Formula  System  Functional  Remark  Result
otherwise clean GaN(10-10), with one Sc atom in the nearest like top site that isn't bonded to the site  reaction CH3* + H* → CH4(g) (recombinative desorption) at two bonded surface atoms (Ga-CH3 and N-H), 1.32 nm² cell  r2SCAN+rVV10  -  C-H distance at the transition state (a bond that the reaction forms) 1.38 Å; Ga-C distance at the transition state (a bond that the reaction breaks) 2.26 Å; N-H distance at the transition state (a bond that the reaction breaks) 1.44 Å; lower bound on the transition state's imaginary frequency 1525 cm-1
adsorbate-free Rh(111)  reaction Et* → CH2=CH2* + H* (ligand's decomposition on a metal; following C2H6 → Et* + H), 0.99 nm² cell  r2SCAN+rVV10  r2SCAN+rVV10's magnetism here may be an artefact  C-H distance at the transition state (a bond that the reaction breaks) 1.53 Å; lower bound on the transition state's imaginary frequency 918 cm-1
otherwise passivated Si(001)-(2×1):H surface  reaction Ga(CH3)2* + H* → GaCH3* + CH4(g) (elimination from an adsorbed fragment; the group's CH3 leaves with the other site's H) at the two atoms of one dimer (Ge-Ga(CH3)2 and Ge-H), 2.36 nm² cell  r2SCAN+rVV10  -  C-H distance at the transition state (a bond that the reaction forms) 1.48 Å; Ga-C distance at the transition state (a bond that the reaction breaks) 2.17 Å; Ge-H distance at the transition state (a bond that the reaction breaks) 1.93 Å; lower bound on the transition state's imaginary frequency 1216 cm-1